According to HISS, the O-site F dopant in a-InGaZnO4 (O site with initial bond lengths O–Ga = 1.86 and 1.90 Å, O–Zn = 2.06 Å, O–In = 2.29 Å) (remark: a learned potential made the glass; not checked against measurements; one site in one model; the ion has left its site, so it's more like an interstitial near a neutral vacancy) has a (+1/−1) transition level below the conduction band of -0.42 eV.